Simulation summary

RbKTl2Br3Cl in Pm
functional: PBEsol
polycrystalline shear wave velocity: 1.260 km s⁻¹
θ_D^el: 127.8 K

Sc₃Hf₂ZrRu₆ intermetallic in Immm, No. 71
functional: PET-OMat-S (machine-learned potential)
polycrystalline shear wave velocity: 2.814 km s⁻¹
θ_D^el: 365.4 K

magnesium cadmium zinc telluride MgCdZn₂Te₄ in Cm, No. 8
functional: PBEsol
polycrystalline shear wave velocity: 1.808 km s⁻¹
θ_D^el: 192.7 K

Sc4LaBi3O12 in P1
functional: PBEsol
polycrystalline shear wave velocity: 2.977 km s⁻¹
θ_D^el: 414.8 K

Cu₂MgSiSeSTe₂ in Cm, No. 8
functional: MACE-MPA-0 (machine-learned potential)
polycrystalline shear wave velocity: 2.017 km s⁻¹
θ_D^el: 232.2 K

Ag₂AlBSe₄ in I4̄, No. 82
functional: r2SCAN
polycrystalline shear wave velocity: 1.816 km s⁻¹
θ_D^el: 218.4 K

Sn₂GeSi in C2, No. 5
functional: PBEsol
polycrystalline shear wave velocity: 2.612 km s⁻¹
θ_D^el: 286.1 K

PbMg₂ZnSeTe₃ in Amm2, No. 38
functional: HSE06
polycrystalline shear wave velocity: 1.858 km s⁻¹
θ_D^el: 205.8 K

cesium lanthanum scandium sulfide Cs₃La₂ScS₆ in Cm, No. 8
functional: PET-MAD-S 1.6+D3(BJ) (machine-learned potential)
polycrystalline shear wave velocity: 2.192 km s⁻¹
θ_D^el: 234.8 K

Ba₄Si₂Se₃S₅ in P1, No. 1
functional: SevenNet-l3i5 (machine-learned potential)
polycrystalline shear wave velocity: 1.546 km s⁻¹
θ_D^el: 167.1 K

potassium rubidium gallium fluoride KRbGa₂F₆ in P1, No. 1
functional: PET-MAD-S 1.6 (machine-learned potential)
polycrystalline shear wave velocity: 1.767 km s⁻¹
θ_D^el: 223.6 K

GaAl2B2P5 in Imm2
functional: PBEsol
polycrystalline shear wave velocity: 4.675 km s⁻¹
θ_D^el: 607.0 K